Calculated properties

[r2SCAN+rVV10] monoclinic C4H4CoN2O6V2 (C2/c, #15): unsigned quadrupole coupling constant (QCC) of V = 5.79 MHz, highest NQR transition frequency for V = 1.22 MHz, main component Vzz of the EFG tensor at N = -7.26 ×10²¹ V/m², nitrogen electric field gradient (EFG) asymmetry parameter = 0.24, unsigned quadrupole coupling constant (QCC) of N = 3.59 MHz, highest NQR transition frequency for N = 2.90 MHz
[r2SCAN] monoclinic HfZrC (C2/m, #12): unsigned quadrupole coupling constant (QCC) of Zr = 4.33 MHz, highest NQR transition frequency for Zr = 1.28 MHz
[r2SCAN] SrPd4Sn2 (P42/mnm): unsigned quadrupole coupling constant (QCC) of Pd = 50.6 MHz, highest NQR transition frequency for Pd = 15.1 MHz, main component Vzz of the EFG tensor at Sn = 8.05 ×10²¹ V/m², tin electric field gradient (EFG) asymmetry parameter = 0.06
[r2SCAN] tetragonal Zr2Ni2GaBi (I-42d, #122): unsigned quadrupole coupling constant (QCC) of Ni = 16.2 MHz, highest NQR transition frequency for Ni = 9.24 MHz, main component Vzz of the EFG tensor at Ga = -1.68 ×10²¹ V/m², gallium electric field gradient (EFG) asymmetry parameter = 0.00, unsigned quadrupole coupling constant (QCC) of Ga = 6.96 MHz, highest NQR transition frequency for Ga = 3.48 MHz
[r2SCAN] monoclinic Ba2SrBiO6 (P2_1/c, #14): unsigned quadrupole coupling constant (QCC) of Sr = 13.9 MHz, highest NQR transition frequency for Sr = 2.22 MHz, main component Vzz of the EFG tensor at Bi = -5.65 ×10²¹ V/m², bismuth electric field gradient (EFG) asymmetry parameter = 0.60, unsigned quadrupole coupling constant (QCC) of Bi = 57.6 MHz, highest NQR transition frequency for Bi = 9.32 MHz
[r2SCAN] RhGeSbO6 (P-31c): unsigned quadrupole coupling constant (QCC) of O = 8.52 MHz, highest NQR transition frequency for O = 2.52 MHz
[r2SCAN+rVV10] orthorhombic SrGdAuTe2Se (Cmcm, #63): unsigned quadrupole coupling constant (QCC) of Gd = 131 MHz, highest NQR transition frequency for Gd = 67.6 MHz, main component Vzz of the EFG tensor at Te = 26.3 ×10²¹ V/m², tellurium electric field gradient (EFG) asymmetry parameter = 0.01, main component Vzz of the EFG tensor at Se = -14.0 ×10²¹ V/m², selenium electric field gradient (EFG) asymmetry parameter = 0.82
[r2SCAN+rVV10] Cs3Ce3ThTe8 (R-3m): unsigned quadrupole coupling constant (QCC) of Th = 373 MHz, highest NQR transition frequency for Th = 112 MHz
[r2SCAN] monoclinic Y6GeAs2S3 (C2/m, #12): unsigned quadrupole coupling constant (QCC) of As = 13.6 MHz, highest NQR transition frequency for As = 6.82 MHz
[r2SCAN+rVV10] orthorhombic C8H9BrO2 (Pnma, #62): unsigned quadrupole coupling constant (QCC) of Br = 545 MHz, highest NQR transition frequency for Br = 273 MHz
[r2SCAN] orthorhombic BaNi2Al5 (Immm, #71): unsigned quadrupole coupling constant (QCC) of Ni = 4.83 MHz, highest NQR transition frequency for Ni = 2.50 MHz
[r2SCAN] ScZrCu (C2/m): unsigned quadrupole coupling constant (QCC) of Zr = 13.4 MHz, highest NQR transition frequency for Zr = 4.02 MHz, main component Vzz of the EFG tensor at Cu = -2.51 ×10²¹ V/m², copper electric field gradient (EFG) asymmetry parameter = 0.28, unsigned quadrupole coupling constant (QCC) of Cu = 13.3 MHz, highest NQR transition frequency for Cu = 6.75 MHz
[r2SCAN+rVV10] orthorhombic CaInGaBi (Pmmm, #47): unsigned quadrupole coupling constant (QCC) of In = 100 MHz, highest NQR transition frequency for In = 15.5 MHz, main component Vzz of the EFG tensor at Ga = -4.45 ×10²¹ V/m², gallium electric field gradient (EFG) asymmetry parameter = 0.58, unsigned quadrupole coupling constant (QCC) of Ga = 18.4 MHz, highest NQR transition frequency for Ga = 9.70 MHz
[r2SCAN] monoclinic CsRbSiO3 (C2/m, #12): unsigned quadrupole coupling constant (QCC) of Rb = 13.1 MHz, highest NQR transition frequency for Rb = 6.96 MHz, main component Vzz of the EFG tensor at Si = 5.39 ×10²¹ V/m², silicon electric field gradient (EFG) asymmetry parameter = 0.85
[r2SCAN] La2ScPt4Sn3 (P-4m2): unsigned quadrupole coupling constant (QCC) of Sc = 20.0 MHz, highest NQR transition frequency for Sc = 4.28 MHz
[r2SCAN] orthorhombic TaNiAu (Imm2, #44): unsigned quadrupole coupling constant (QCC) of Ni = 7.18 MHz, highest NQR transition frequency for Ni = 4.04 MHz